the reaction SiCl4* → SiCl3* + Cl* on Ru/Si-terminated CsCl-type RuSi(110) precovered with 14.4 Si per nm² (0.97 nm² cell) was studied in rev-vdW-DF2 (remark: this method missed its lab check on clean surfaces' barriers; the surface itself rearranges; DFT didn't follow the whole path), where its reverse barrier referenced to the products adsorbed separately equals 1.57 eV. the reaction Ta((CH3)3CN)* → Ta* + (CH3)3CN* on Al-terminated Al3Ta(110) precovered with 17.2 Al per nm² (1.4 nm² of surface per periodic cell) was studied in rev-vdW-DF2 (remark: this method missed its lab check on clean surfaces' barriers; the surface itself rearranges; an adsorbed state may be short-lived; the barrier may be far too high, as the path may not begin at the reactant's lowest pose; a lower path, on which other bonds change too, may exist; only an estimate, as no saddle converged), where its reverse barrier referenced to the products adsorbed separately equals 2.19 eV. the splitting of surface-bound NiCl2 into surface-bound NiCl and Cl on the Ni/Si-terminated (111) face of NiSi already carrying 7.8 adsorbed nickel atoms per square nanometer (1.16 nm² of surface per periodic cell) was studied in optB88-vdW//rev-vdW-DF2 (remark: the same calculation in rev-vdW-DF2 missed its lab check on clean surfaces' barriers; the barrier may be too high, as the path starts above the reactants' lowest state; the saddle has no imaginary mode on a rigid slab), where its reverse barrier referenced to the products adsorbed separately equals 0.41 eV and its apparent activation barrier, referenced to the gas-phase reactant equals -4.17 eV. Within RPBE//rev-vdW-DF2, the reaction SiH2Cl2* → SiH2Cl* + Cl* on Si-terminated PtSi(011) (axes b < a < c) precovered with 6.3 Cl per nm² (1.58 nm² of surface per periodic cell) (remark: the layer rearranges into a higher form than its reference, and a lower one may exist; the surface itself rearranges; the barrier may be too high, as the path starts above the reactants' lowest state) is found to have a reverse barrier referenced to the products adsorbed separately of 1.65 eV.